Formula  Symmetry  System  Functional  Result
scheelite-type VYO4  -  under uniaxial strain of -1% in the [001] direction  DFT-r2SCAN  elastic strain energy 0.625 meV/atom; uniaxial stress σ (positive in tension) -1.714 GPa
MoW2Ta  Immm  at p = 4 GPa  HISS  atomic volume 15.9 A^3/atom
rock-salt CrC  -  -  SCAN  atomic volume 8.8 A^3/atom
Hg4CdSeTe4  R3m  biaxially strained by +4.5% in the (11-20) plane  Stillinger-Weber (force field)  atomic volume 34.0 A^3/atom